{"compound": "Ge2TiCl8", "space_group": "#12", "method": "r2SCAN+rVV10", "directional harmonic mean hole mass ⟨1/m_h*⟩⁻¹ [mₑ]": 0.634}